Calculated properties

| compound | space group | case | functional | N(E) within ~0.4 eV of E_F [states/eV per atom] |
|---|---|---|---|---|
| MgAu6In | P-6m2, #187 | neutral vacant Au site (Va_Au) (site 1 of 2), 24-site supercell | HSE06 | 0.277 |
| Co2AlSi2 | P-3m1, #164 | Pt on the Al site (Pt_Al), 1 of 6 replaced | PBEsol | 0.449 |